compound  symmetry  system  method  band gap of the r2SCAN starting point for G0W0 [eV]
Rb3AsTeSeS2  Pnma  start: r²SCAN  derived from DFT (r2SCAN)  1.90
Li6Al3TaF20  Cmm2  -  derived from DFT (r2SCAN)  2.48
Na3Si3N5  Cm  -  derived from DFT (r2SCAN)  2.95
CuScS2  P3m1  -  derived from DFT (r2SCAN)  1.17
ZnGeN2H6S6  I212121  start: r²SCAN  derived from DFT (r2SCAN)  3.07
WAlO4  P21/m  -  derived from DFT (r2SCAN)  1.61
PbHg2F6  Immm  -  derived from DFT (r2SCAN)  2.41
K6OSe2  Cmce  start: r²SCAN  derived from DFT (r2SCAN)  1.53